First-principles data

## Hf6P2S [C2/m]
DFT-r2SCAN results
unscreened free-electron (Drude) plasma energy: 3.10 eV
lowest principal unscreened plasma frequency: 2.83 eV
energy of the lowest plasmon mode: 19.57 eV
solar energy absorption of an opaque layer: 45 %
luminous transmittance of a 10 nm thick film: 25 %
width of the hyperbolic region: 0.00 eV

## RhIn5 [I4/mcm]
DFT-r2SCAN results
unscreened free-electron (Drude) plasma energy: 4.05 eV
lowest principal unscreened plasma frequency: 3.53 eV
energy of the lowest plasmon mode: 12.39 eV
plasmonic quality factor −ε1/ε2 at 633 nm: 0.09
solar energy absorption of an opaque layer: 36 %
luminous transmittance of a 10 nm thick film: 14 %

## Y2MnSi [Amm2]
DFT-r2SCAN results
unscreened free-electron (Drude) plasma energy: 2.27 eV
lowest principal unscreened plasma frequency: 1.47 eV
energy of the lowest plasmon mode: 13.93 eV
solar energy absorption of an opaque layer: 51 %
luminous transmittance of a 10 nm thick film: 26 %
width of the hyperbolic region: 0.00 eV

## Ba3LaAg4 [P4/mmm]
DFT-r2SCAN results
unscreened free-electron (Drude) plasma energy: 3.72 eV
lowest principal unscreened plasma frequency: 3.55 eV
energy of the lowest plasmon mode: 9.10 eV
solar energy absorption of an opaque layer: 48 %
luminous transmittance of a 10 nm thick film: 45 %
width of the hyperbolic region: 0.00 eV

## PdPt9Ga2 [P4/mmm]
DFT-r2SCAN results
unscreened free-electron (Drude) plasma energy: 4.16 eV
lowest principal unscreened plasma frequency: 3.69 eV
plasmonic quality factor −ε1/ε2 at 633 nm: 0.33
solar energy absorption of an opaque layer: 32 %
luminous transmittance of a 10 nm thick film: 17 %
width of the hyperbolic region: 0.00 eV

## LaAu5 [P6/mmm]
DFT-r2SCAN results
unscreened free-electron (Drude) plasma energy: 5.13 eV
lowest principal unscreened plasma frequency: 3.85 eV
energy of the lowest plasmon mode: 21.29 eV
plasmonic quality factor −ε1/ε2 at 633 nm: 0.48
solar energy absorption of an opaque layer: 37 %
luminous transmittance of a 10 nm thick film: 42 %

## Ti4Ni3Rh [R-3m]
DFT-r2SCAN results
unscreened free-electron (Drude) plasma energy: 3.45 eV
energy of the lowest plasmon mode: 14.72 eV
solar energy absorption of an opaque layer: 42 %
luminous transmittance of a 10 nm thick film: 33 %
width of the hyperbolic region: 0.00 eV
average imaginary part of the interband relative permittivity (800–2500 nm): 45

## Y2RhSn2 [C2/m]
DFT-r2SCAN results
unscreened free-electron (Drude) plasma energy: 2.82 eV
lowest principal unscreened plasma frequency: 2.23 eV
energy of the lowest plasmon mode: 14.00 eV
solar energy absorption of an opaque layer: 50 %
luminous transmittance of a 10 nm thick film: 30 %
width of the hyperbolic region: 0.00 eV

## MoPt3 [Pmmn]
DFT-r2SCAN results
unscreened free-electron (Drude) plasma energy: 3.90 eV
lowest principal unscreened plasma frequency: 2.02 eV
solar energy absorption of an opaque layer: 34 %
luminous transmittance of a 10 nm thick film: 8 %
width of the hyperbolic region: 0.01 eV
average imaginary part of the interband relative permittivity (800–2500 nm): 55

## V11Ru [Immm]
DFT-r2SCAN results
unscreened free-electron (Drude) plasma energy: 5.97 eV
lowest principal unscreened plasma frequency: 5.23 eV
energy of the lowest plasmon mode: 10.60 eV
solar energy absorption of an opaque layer: 36 %
luminous transmittance of a 10 nm thick film: 16 %
width of the hyperbolic region: 0.00 eV

## Ba6Ni25S27 [Pm-3m]
DFT-r2SCAN results
unscreened free-electron (Drude) plasma energy: 1.31 eV
energy of the lowest plasmon mode: 15.55 eV
solar energy absorption of an opaque layer: 56 %
luminous transmittance of a 10 nm thick film: 47 %
average imaginary part of the interband relative permittivity (800–2500 nm): 22

## In4Sn3Bi2 [C2/m]
r2SCAN+rVV10 results
unscreened free-electron (Drude) plasma energy: 5.68 eV
lowest principal unscreened plasma frequency: 5.11 eV
energy of the lowest plasmon mode: 12.48 eV
plasmonic quality factor −ε1/ε2 at 633 nm: 1.2
solar energy absorption of an opaque layer: 19 %
luminous transmittance of a 10 nm thick film: 14 %